Simulation summary

RuAsP (P2/m); DFT-r2SCAN; electron mass (at 12° from the normal to the bc plane) 0.44 m_e; electron mass (along b) 0.73 m_e; electron mass (at 12° from c) 2.0 m_e
PtCs3O2 (Pnnm); r2SCAN+rVV10; gap slope with pressure -17.8 meV/GPa; calculated gap slope with log volume 0.47 eV; calculated least direct gap slope with log volume 0.29 eV; log moment slope with log volume 0.17; hydrostatic bulk modulus 26.3 GPa